Fe4Pt2Pd2Ni, (100) surface slab, about 11 Å thick, orientation given in the ordered crystal's axes, with silver in place of the outermost palladium by hybrid DFT (HSE06) → workfunction 4.11 eV
Ti3Co2Cu, (110) surface slab, approx. thickness 8 Å, Ru instead of the outermost Co by hybrid DFT (HSE06) → workfunction 4.40 eV
La3In2Ga (space group P-3m1), (10-10) surface, 4.7 Å film by r2SCAN+SOC → workfunction 2.99 eV
Hf2NbMoC4 (space group R3m, #160), (11-20) surface, film 6.4 angstroms in thickness by AM05 → workfunction 3.41 eV
In3Se2 (space group R-3m, #166), (10-11) surface, film 10.5 angstroms in thickness by DFT (r2SCAN) → workfunction 4.42 eV
LaY3In2, (110) film, about 9 Å thick ({10-10} on the underlying hexagonal axes), with Ga for the outermost In by DFT-PBEsol → workfunction 3.52 eV
Pd4Au5, (100) film, about 8 Å thick ({110} on the underlying cubic axes), with Zn for the outermost Au by hybrid DFT (HSE06) → workfunction 4.64 eV
Mg2YAu (space group Cmcm), (100) surface, 10.9 Å film by DFT-PBEsol → workfunction 3.61 eV
TaNb2Ge6 (space group C222, #21), (001) surface, film 13.5 angstroms in thickness by r2SCAN+D3(BJ) → workfunction 4.29 eV
L12 YTl3, (111) surface, film 5.4 angstroms in thickness by hybrid DFT (HSE06) → workfunction 3.50 eV
Zr3In2Al (space group P4/mmm, #123), (110) surface, film 8.7 angstroms in thickness by DFT-PBEsol → workfunction 3.90 eV
YCuIn (space group P-62m, #189), (10-10) surface, film 6.4 angstroms in thickness by hybrid DFT (HSE06) → workfunction 3.18 eV
Sc4Au3In (space group R-3m, #166), (11-20) surface, film 12.0 angstroms in thickness by r2SCAN+SOC → workfunction 3.82 eV
Ta2Mo3S5Se5 (space group Cm, #8), two-dimensional (2D) nanosheet, 2L by HISS (remark: doubtful) → workfunction 5.91 eV
Mg2RhAu (space group P4/mmm, #123), (110) surface, film 6.9 angstroms in thickness by DFT (r2SCAN) → workfunction 4.24 eV
Mn3Ga2Al2, (100) surface slab, about 8 Å thick, orientation given in the ordered crystal's axes, with tin in place of the outermost aluminum by vdW-DF-cx → workfunction 4.59 eV
VW (space group Cmmm, #65), (100) surface, film 10.7 angstroms in thickness by r2SCAN+D3(BJ)-ATM → workfunction 3.66 eV
MgYAu4Zn2 (space group R-3m, #166), (11-20) surface, film 6.7 angstroms in thickness by hybrid DFT (HSE06) → workfunction 4.12 eV
Sc3Mn2PdGe3 (space group Amm2, #38), (010) surface, film 11.3 angstroms in thickness by DFT (r2SCAN) (remark: not the ground state; doubtful) → workfunction 3.37 eV
LaPtGeSi (space group P21/m), (110) surface, 9.0 Å film by DFT-PBEsol → workfunction 3.66 eV
MgScCu2Ga2 (space group P-3m1), (11-20) surface, 10.6 Å film by DFT (LDA) → workfunction 4.39 eV
Ca2YAu2AgIn3 (space group Amm2, #38), (010) surface, film 20.3 angstroms in thickness by r2SCAN+SOC → workfunction 3.16 eV
LaRu2GeN (space group Cmcm, #63), (100) surface, film 7.9 angstroms in thickness by HSEsol → workfunction 3.82 eV
Y3Cu2 (space group Cmmm), (100) surface, 6.6 Å film by optB88-vdW → workfunction 2.70 eV